Simulation summary

According to DFT (LDA), perovskite SrHfO3 ((110) film at +2% biaxial strain, space group Pnma, pseudocubic axes a ≤ b, single domain at 0 K and fixed strain) (remark: not checked against measurements) has a mean static relative permittivity of 32.4, a zero-frequency dielectric constant for E ⊥ film plane of 27.4, an εa(0) of 28.4, a b-axis static dielectric constant of 28.4 and a c-axis static dielectric constant of 40.3.